We ran Stillinger-Weber (force field) on a 2D form of WMoS4 (both in-plane lattice constants changed by +2%) and found that its elastic strain energy is 9.691 meV atom⁻¹ and its average in-plane stress σ2D (+ tensile, − compressive) is 2.620 N/m.
When Zr2WVN4 [Cm, no. 8] is calculated with PET-OMAD-S (machine-learned potential), the V/N is 10.7 Å³ per atom.
When SbWAs3 [R-3c] is calculated with PBEsol, the density of states N(E) averaged over approximately EF ± 0.2 eV is 0.482 states/eV per atom.
We ran LDA on GaAlAs2 [R3m] and found that its V/N is 22.3 Å³ per atom.
We ran Stillinger-Weber (force field) on wurtzite CdS [P63mc] (+0.8% biaxial strain in the (0001) plane) and found that its elastic strain energy is 1.360 meV atom⁻¹ and its average of the two in-plane principal stresses (tension taken as positive) is 1.082 GPa.
When zinc-blende InP [F-43m, no. 216] (biaxially strained by -1.2% in the (001) plane) is calculated with PBE, the average electron effective mass is 0.06 mₑ. As measured, unstrained InP (F-43m) has an electron mass of 0.077 m_e (conductivity).
We ran SevenNet-0 (machine-learned potential) on CaCH2S3Cl [C2/m] (remark: doubtful: it relaxed to a cell whose proportions differ from the given one's by over 8%) and found that its lowest zone-center optical phonon frequency (negative if imaginary) is 32.50 cm^-1.
We ran LDA on 2H-WTe2 and found that its lowest zone-center optical phonon frequency (negative if imaginary) is 29.84 cm^-1.
We ran PW91 on rhombohedral Al4C3 and found that its theoretical band-gap energy is 1.35 eV. Experimentally, Al4C3 (R-3m) has a band gap of 2.0 eV (approximate value).
We ran rVV10 on TaMo [Cmmm, no. 65] and found that its V/N is 17.3 Å³ per atom.
When Rb2ZnPtCl6 [P-3m1, no. 164] is calculated with r2SCAN, the V/N is 25.8 Å³ per atom.
When Pb2TiHfO6 [Amm2, no. 38] (external pressure of 6 GPa) is calculated with PBE, the V/N is 13.1 Å³ per atom.